DFT results

cesium cadmium phosphide CsCdP (space group P4/nmm) / DFT (PBEsol) / formation energy from the elements -0.4 eV per atom
TiMoSi (space group Ima2) / DFT-LDA / formation energy from the elements -0.6 eV per atom
CrAgSe4 (space group P2/m) / GAM / formation energy from the elements 0.0 eV per atom
NbCdBr4 (space group C2/m) / r²SCAN+D3(BJ) / formation energy from the elements -0.9 eV per atom
YPdGa6 (space group P4/mmm) / DFT-LDA (remark: doubtful: it includes the strain energy of another functional's geometry) / formation energy from the elements -0.5 eV per atom
Cu2CdTiSTe3 (space group Cm) / SevenNet-0 (machine-learned potential) / formation energy from the elements -0.4 eV per atom
bismuth gallium oxide BiGaO3 (space group Pmc21) / LAK (remark: doubtful: it includes the strain energy of another functional's geometry) / formation energy from the elements -1.7 eV per atom
Zr3S3Se2Te (space group P3m1) / optB88-vdW (remark: doubtful: it includes the strain energy of another functional's geometry) / formation energy from the elements -1.6 eV per atom
magnesium mercury iodide Mg2HgI4 (space group R-3m) / r²SCAN+rVV10 / formation energy from the elements -1.2 eV per atom
Mn-Rh-Pt-Sn compound MnRhPtSn (space group F-43m) / DFT (PBEsol) / formation energy from the elements -0.3 eV per atom
Ru-Ir-Ni compound Ru2IrNi (space group Pmm2) / MS1 (remark: doubtful: it includes the strain energy of another functional's geometry) / formation energy from the elements 0.1 eV per atom
Al3B2As5 (space group R3m) / r2SCAN meta-GGA / formation energy from the elements -0.2 eV per atom
Li3MoSe3F3 (space group R3) / revTPSS (remark: doubtful: it includes the strain energy of another functional's geometry) / formation energy from the elements -1.6 eV per atom
Na4Br3I (space group Pm-3m) / PET-OMAD-S (machine-learned potential) / formation energy from the elements -1.6 eV per atom
NaHSe (space group R3m) / DFT (PBEsol) / formation energy from the elements -0.6 eV per atom; vs lab value: NaHSe (II, R-3m): formation enthalpy -116.3 kJ/mol
In2Ga2Al2Sb5As (space group P1) / DFT (PBEsol) / formation energy from the elements -0.1 eV per atom
Sr2Cu2MgO2Se2 (space group I4/mmm) / r²SCAN+D3(BJ)-ATM / formation energy from the elements -1.9 eV per atom
Li2CaSe2 (space group P-3m1) / r2SCAN meta-GGA / formation energy from the elements -1.8 eV per atom
LaRhNiZn (space group R3m) / TM / formation energy from the elements -0.4 eV per atom
Hg2SiSe4 (space group I-4) / DFT (PBEsol) / formation energy from the elements -0.3 eV per atom
Ba-Pd-Cu-Al compound BaPdCuAl (space group R3m) / DFT (PBEsol) / formation energy from the elements -0.4 eV per atom
Ca3SeSiC2 (space group Cmmm) / HSE06 hybrid DFT / formation energy from the elements -0.2 eV per atom
hafnium telluride HfTe2 (space group I4/mmm) / HSE06 hybrid DFT (remark: doubtful: it includes the strain energy of another functional's geometry) / formation energy from the elements -0.3 eV per atom
In5AlP5As (space group P3m1) / rSCAN (remark: doubtful: it includes the strain energy of another functional's geometry) / formation energy from the elements -0.4 eV per atom